formula  space group  method  result
KMg$_2$GaO$_4$  I$\bar{4}$2m  PBEsol  modulus of rigidity (Hill average) 36.47 GPa; Young's modulus E in the Hill approximation 96.36 GPa; elastic stiffness coefficient c$_{11}$ 192.6 GPa; elastic stiffness coefficient c$_{12}$ 78.80 GPa; elastic stiffness coefficient c$_{13}$ 81.10 GPa
FrLi$_3$S$_2$  P$\bar{3}$m1  PET-MAD-S 1.6 (machine-learned potential)  modulus of rigidity (Hill average) 3.08 GPa; Young's modulus E in the Hill approximation 8.07 GPa; elastic stiffness coefficient c$_{11}$ 13.88 GPa; elastic stiffness coefficient c$_{12}$ 7.23 GPa; elastic stiffness coefficient c$_{13}$ 6.11 GPa; elastic stiffness coefficient c$_{33}$ 6.06 GPa
Mg$_2$ScAl$_3$O$_8$  R$\bar{3}$m  PET-MAD-S 1.6 (machine-learned potential)  modulus of rigidity (Hill average) 96.81 GPa; Young's modulus E in the Hill approximation 245.8 GPa; frequency of the highest optical mode at Γ in the computed cell 729.6 1/cm; energy of mixing ΔE$_{mix}$ (reference states: MgAl$_2$O$_4$ and MgSc$_2$O$_4$, both in space group Fd$\bar{3}$m) 36.39 meV/atom; Poisson's ratio (Voigt–Reuss–Hill average) 0.270; aggregate compressional wave velocity V$_P$ 9.267 km/s
MnCoAl  P4/nmm  PET-OMat-S (machine-learned potential)  modulus of rigidity (Hill average) 101.0 GPa; Young's modulus E in the Hill approximation 254.2 GPa; elastic stiffness coefficient c$_{11}$ 284.1 GPa; elastic stiffness coefficient c$_{12}$ 113.6 GPa; elastic stiffness coefficient c$_{13}$ 146.1 GPa; elastic stiffness coefficient c$_{33}$ 207.2 GPa
SrPbSO$_6$  P312  PET-MAD-S 1.6 (machine-learned potential)  modulus of rigidity (Hill average) 48.17 GPa; Young's modulus E in the Hill approximation 125.3 GPa; elastic stiffness coefficient c$_{11}$ 229.1 GPa; elastic stiffness coefficient c$_{12}$ 125.3 GPa; elastic stiffness coefficient c$_{13}$ 50.94 GPa; elastic stiffness coefficient c$_{33}$ 117.3 GPa
ordered Ag₂TiSe₀.₅S₀.₅Te₂  Cm, monoclinic  PBEsol  modulus of rigidity (Hill average) 7.85 GPa; Young's modulus E in the Hill approximation 21.89 GPa; frequency of the highest optical mode at Γ in the computed cell 368.1 1/cm; Poisson's ratio (Voigt–Reuss–Hill average) 0.394; aggregate compressional wave velocity V$_P$ 2.752 km/s; speed of sound (shear waves, polycrystal) 1.152 km/s
YPtSb  F-43m  PBEsol  modulus of rigidity (Hill average) 53.12 GPa; Young's modulus E in the Hill approximation 137.3 GPa; elastic stiffness coefficient c$_{11}$ 179.6 GPa; elastic stiffness coefficient c$_{12}$ 75.66 GPa; elastic stiffness coefficient c$_{44}$ 53.89 GPa; frequency of the highest optical mode at Γ in the computed cell 205.7 1/cm
Mg$_6$ZrO$_8$  Fm$\bar{3}$m  vdW-DF2  modulus of rigidity (Hill average) 82.94 GPa; Young's modulus E in the Hill approximation 202.5 GPa; elastic stiffness coefficient c$_{11}$ 190.0 GPa; elastic stiffness coefficient c$_{12}$ 86.05 GPa; elastic stiffness coefficient c$_{44}$ 113.5 GPa
MgAl2HfO6  R3  PBEsol  modulus of rigidity (Hill average) 102.5 GPa; Young's modulus E in the Hill approximation 259.9 GPa; elastic stiffness coefficient c$_{11}$ 370.5 GPa; elastic stiffness coefficient c$_{12}$ 163.4 GPa; elastic stiffness coefficient c$_{13}$ 95.16 GPa
Sc2CuZn3  R-3m  PET-OMat-S (machine-learned potential)  modulus of rigidity (Hill average) 42.30 GPa; Young's modulus E in the Hill approximation 108.7 GPa; elastic stiffness coefficient c$_{11}$ 139.7 GPa; elastic stiffness coefficient c$_{12}$ 59.65 GPa; elastic stiffness coefficient c$_{13}$ 50.40 GPa; elastic stiffness coefficient c$_{33}$ 155.6 GPa
Mg$_3$Y$_6$Cu$_2$Ni  Cmmm  MACE-MPA-0 (machine-learned potential)  modulus of rigidity (Hill average) 24.47 GPa; Young's modulus E in the Hill approximation 63.31 GPa; frequency of the highest optical mode at Γ in the computed cell 209.7 1/cm; energy of mixing ΔE$_{mix}$ (reference states: MgY$_2$Cu and MgY$_2$Ni, both in space group P4/mmm) -1.097 meV/atom; Poisson's ratio (Voigt–Reuss–Hill average) 0.294; aggregate compressional wave velocity V$_P$ 4.287 km/s
Sr5CaSn2O2  I4/mmm  LDA  modulus of rigidity (Hill average) 43.57 GPa; Young's modulus E in the Hill approximation 103.8 GPa; frequency of the highest optical mode at Γ in the computed cell 351.0 1/cm; energy of mixing ΔE$_{mix}$ (reference states: Ca$_3$SnO and Sr$_3$SnO, both in space group Pm$\bar{3}$m) 11.28 meV/atom; Poisson's ratio (Voigt–Reuss–Hill average) 0.192; aggregate compressional wave velocity V$_P$ 4.759 km/s
LiSr$_2$CuSb$_2$  P$\bar{6}$m2  PBEsol  modulus of rigidity (Hill average) 33.47 GPa; Young's modulus E in the Hill approximation 80.33 GPa; elastic stiffness coefficient c$_{11}$ 106.1 GPa; elastic stiffness coefficient c$_{12}$ 24.77 GPa; elastic stiffness coefficient c$_{13}$ 24.14 GPa
Ge$_7$STe$_6$  R$\bar{3}$m  PBEsol  modulus of rigidity (Hill average) 44.14 GPa; Young's modulus E in the Hill approximation 105.4 GPa; elastic stiffness coefficient c$_{11}$ 112.3 GPa; elastic stiffness coefficient c$_{12}$ 23.12 GPa; elastic stiffness coefficient c$_{13}$ 38.26 GPa; elastic stiffness coefficient c$_{33}$ 92.74 GPa
CrNb2CN2  Immm  PET-OMat-S (machine-learned potential)  modulus of rigidity (Hill average) 101.3 GPa; Young's modulus E in the Hill approximation 266.4 GPa; Poisson's ratio (Voigt–Reuss–Hill average) 0.315; aggregate compressional wave velocity V$_P$ 7.189 km/s; speed of sound (shear waves, polycrystal) 3.738 km/s; θ$_D$ from elastic constants 566.8 K
AgGa$_2$AsSe$_2$  I$\bar{4}$m2  PET-OMat-S (machine-learned potential)  modulus of rigidity (Hill average) 22.80 GPa; Young's modulus E in the Hill approximation 59.71 GPa; elastic stiffness coefficient c$_{11}$ 88.94 GPa; elastic stiffness coefficient c$_{12}$ 23.81 GPa; elastic stiffness coefficient c$_{13}$ 41.82 GPa; elastic stiffness coefficient c$_{33}$ 77.49 GPa
Cs$_2$KYNb$_2$O$_8$  P3m1  SevenNet-l3i5 (machine-learned potential)  modulus of rigidity (Hill average) 21.55 GPa; Young's modulus E in the Hill approximation 54.14 GPa; frequency of the highest optical mode at Γ in the computed cell 869.4 1/cm; Poisson's ratio (Voigt–Reuss–Hill average) 0.256; aggregate compressional wave velocity V$_P$ 4.016 km/s; speed of sound (shear waves, polycrystal) 2.300 km/s
CdHgZn$_2$Te$_4$  P$\bar{4}$2m  Stillinger-Weber (force field)  modulus of rigidity (Hill average) 18.30 GPa; Young's modulus E in the Hill approximation 48.64 GPa; elastic stiffness coefficient c$_{11}$ 67.95 GPa; elastic stiffness coefficient c$_{12}$ 40.70 GPa; elastic stiffness coefficient c$_{13}$ 36.32 GPa; elastic stiffness coefficient c$_{33}$ 64.99 GPa
HfZr$_2$GeO$_8$  C2/m  r2SCAN  modulus of rigidity (Hill average) 109.0 GPa; Young's modulus E in the Hill approximation 281.1 GPa; Poisson's ratio (Voigt–Reuss–Hill average) 0.290; aggregate compressional wave velocity V$_P$ 7.495 km/s; speed of sound (shear waves, polycrystal) 4.078 km/s
K2PdH6  Fm-3m  PBEsol  modulus of rigidity (Hill average) 9.13 GPa; Young's modulus E in the Hill approximation 23.16 GPa; elastic stiffness coefficient c$_{11}$ 28.56 GPa; elastic stiffness coefficient c$_{12}$ 10.74 GPa; elastic stiffness coefficient c$_{44}$ 9.27 GPa
YAlCO  R$\bar{3}$m  MACE-MPA-0 (machine-learned potential)  modulus of rigidity (Hill average) 90.07 GPa; Young's modulus E in the Hill approximation 226.6 GPa; elastic stiffness coefficient c$_{11}$ 278.4 GPa; elastic stiffness coefficient c$_{12}$ 97.97 GPa; elastic stiffness coefficient c$_{13}$ 96.65 GPa; elastic stiffness coefficient c$_{33}$ 263.3 GPa
HfNb2C3  P-3m1  MACE-MPA-0 (machine-learned potential)  modulus of rigidity (Hill average) 78.86 GPa; Young's modulus E in the Hill approximation 217.5 GPa; Poisson's ratio (Voigt–Reuss–Hill average) 0.379; aggregate compressional wave velocity V$_P$ 7.023 km/s; speed of sound (shear waves, polycrystal) 3.101 km/s; θ$_D$ from elastic constants 437.5 K
CoCuSn$_2$  P$\bar{3}$m1  PET-OMat-S (machine-learned potential)  modulus of rigidity (Hill average) 35.19 GPa; Young's modulus E in the Hill approximation 94.06 GPa; elastic stiffness coefficient c$_{11}$ 135.0 GPa; elastic stiffness coefficient c$_{12}$ 89.18 GPa; elastic stiffness coefficient c$_{13}$ 64.55 GPa; elastic stiffness coefficient c$_{33}$ 155.7 GPa
K$_3$ZnF$_6$  P$\bar{1}$  PBEsol  modulus of rigidity (Hill average) 6.98 GPa; Young's modulus E in the Hill approximation 19.64 GPa; Poisson's ratio (Voigt–Reuss–Hill average) 0.407; aggregate compressional wave velocity V$_P$ 3.837 km/s; speed of sound (shear waves, polycrystal) 1.522 km/s; θ$_D$ from elastic constants 202.3 K